First-principles data

compound; symmetry; functional; result
Rb2Li2PuO4; C2/m; r2SCAN shifted to the HSE06 gap; "principal refractive index at 589 nm (axis inclined 8° to c) 1.77; n(589 nm) at 14° from the a axis 1.86; refractive index at 589 nm in a direction 8° from the b axis 1.87"
LiCa2IO6; P21/c; r²SCAN; formation enthalpy -2.02 eV atom⁻¹